{"compound": "MgCoCuZn2As3", "space_group": "P1", "method": "r2SCAN+rVV10", "remark": "the magnetic order is undecided", "total magnetic moment per atom [Bohr magnetons per atom]": 0.02}
{"compound": "Mg2V3Mo6N12", "space_group": "P-31m", "system": "double counting: fixed, bands: r2scan, kelvin: 600", "method": "r2SCAN+DMFT at 600 K with a fixed double counting", "magnetic-ion share of the DMFT DOS at the gap edge where that share is smaller (0 if gapless or if a wide band sets the gap) [%]": 0.00}